## RbGd2CuS4 (space group Cmcm), (001) surface, ending in S over Gd, from the bulk band edges
HSE06 results
ionization potential (IP): 5.6 eV

## triclinic Tl<sub>4</sub>Ta<sub>2</sub>S<sub>11</sub> (space group P-1), (110) surface, outermost layer TlS<sub>3</sub>, subsurface Tl, from the bulk band edges
HSE06 results
ionization potential (IP): 5.3 eV